Q: What does ωB97X-D3(BJ) give for the gas-phase ligand-exchange TS for SiF4 + AlI3 → SiF3I + AlFI2 (singlet PES)?
A: The Al-F distance (forming bond) is 1.84 Å and the Al-F Mayer bond order (forming bond) is 0.55.

Q: What does ωB97X-D3(BJ) give for an intermediate of the gas-phase ligand exchange MoOF4 + Al(N(CH3)2)3 → MoO(N(CH3)2)F3 + Al(N(CH3)2)2F (in the singlet state, with the new bonds and those yet to be cleaved)?
A: The Al-F distance (bond that the reaction forms) is 1.77 Å and the Al-F Mayer bond order (bond that the reaction forms) is 0.68.